{"compound": "o-P2O5", "method": "DFT (r2SCAN)", "magnetic moment per atom [μ_B/atom]": 0.0}
{"compound": "Ga1 O3 Pr1", "space_group": "R-3c", "method": "DFT (r2SCAN)", "formation energy per atom [eV/atom]": -2.9}
{"compound": "Au1 La2(010) slab", "space_group": "Pnma", "method": "DFT (PBE)", "WF [eV]": 2.9}
{"compound": "CdTe: CdTe with 1 As and 3 Se added, and 3 Te removed, in charge state +1, structure a2e60e", "method": "PBEsol", "energy change from the start [eV]": 0.22}
{"compound": "Lu1 Na1 O4 Ti1", "space_group": "P-42_1m", "method": "hybrid DFT (HSE06)", "theoretical Eg [eV]": 4.2}
{"compound": "Cd1 K2 O4 Th1", "space_group": "P2/m", "method": "DD-r2SCANH with spin-orbit coupling", "theoretical Eg [eV]": 4.9}
{"compound": "Cu1 P1 Sc2 Te2", "space_group": "R3m", "method": "r2SCAN+rVV10", "magnetic moment per atom [μ_B/atom]": 0.0}
{"compound": "WAlB", "space_group": "Cmcm", "system": "(111) surface", "method": "r2SCAN+rVV10", "surface energy σ [J/m^2]": 2.5}
{"compound": "Mg6MoH12", "space_group": "R-3", "method": "r2SCAN+rVV10", "volume [Å^3/atom]": 9}
{"compound": "SiO2: α-quartz with 1 B and 2 N added, and 1 O and 1 Si removed, structure e52550", "method": "PBEsol", "energy change from the start [eV]": -1.61}
{"compound": "Cu1 Ga1 La2 Si1", "space_group": "C2/m", "method": "DFT (r2SCAN)", "mass density [g cm⁻³]": 6.27, "energy above the convex hull of competing phases [meV/atom]": 40, "cohesive energy [eV/atom]": 4.49, "Fermi-level density of states [per eV per atom]": 0.50}
{"compound": "ZrVGe", "space_group": "I4/mmm", "system": "(001) surface", "method": "PET-MAD (on structures that it relaxed, not DFT)", "MLIP activation barrier Ea for H2 dissociation from the gas phase at MLIP-optimized geometries [eV]": 0.46, "H2 dissociation barrier from the adsorbed state, with energies and relaxed structures from a machine-learned interatomic potential [eV]": 0.62}
{"compound": "Ca18 Cr1 S19", "space_group": "P-1", "method": "DFT (r2SCAN)", "formation energy per atom [eV/atom]": -2.4}
{"compound": "GaSbO4", "space_group": "P21/c", "method": "r2SCAN+rVV10", "volume [Å^3/atom]": 11}
{"compound": "SiC: 4H-SiC with 3 H added and 1 Si removed, in charge state +1, structure 4d635a", "method": "DFT (r2SCAN)", "energy change from the start [eV]": -2.67}
{"compound": "H1 Hg1 Pd3(111) slab", "space_group": "Pm-3m", "method": "r2SCAN+rVV10", "surface energy σ [J/m^2]": 1.4}
{"compound": "Cl2 F2 In1 Rb1(001) slab", "space_group": "P4/mmm", "method": "HSE06, with the vacuum from r2SCAN+rVV10", "HSE06-calculated ionization energy (IE) [eV]": 8.13, "electron affinity χ calculated with HSE06 [eV]": 3.24}
{"compound": "Ac1 In3", "space_group": "Pm-3m", "method": "r2SCAN+rVV10", "mass density [g cm⁻³]": 8.19, "energy above the convex hull of competing phases [meV/atom]": 74, "cohesive energy [eV/atom]": 3.44, "Fermi-level density of states [per eV per atom]": 0.56}
{"compound": "Ag1 Cd1 O7 Sb2", "space_group": "Imma", "system": "neutral O vacancy, O-rich chemical potentials", "method": "DFT (r2SCAN)", "energy of formation [eV]": 1.6}
{"compound": "B4 Mn1 Mo2", "space_group": "Immm", "system": "compare: mixture", "method": "DFT (PBEsol)", "GGA-PBEsol bandgap Eg [eV]": 0.00}
{"compound": "MoS2: monolayer MoS2 with 1 Mo and 3 Si added, structure bb6c09", "method": "PBEsol", "energy change from the start [eV]": -0.45}
{"compound": "O5 Ra2 Sc2", "space_group": "P4/mmm", "method": "DFT (r2SCAN)", "mass density [g cm⁻³]": 6.98, "energy above the convex hull of competing phases [meV/atom]": 50, "cohesive energy [eV/atom]": 6.08}
{"compound": "YHgP3O9", "space_group": "P-6c2", "method": "DFT (r2SCAN)", "self-trapping energy EST of a hole [eV]": 0.83, "self-trapped hole level depth [eV]": 2.24}
{"compound": "Br2 O1 Ti1", "space_group": "C2", "method": "r2SCAN+rVV10", "volume [Å^3/atom]": 22}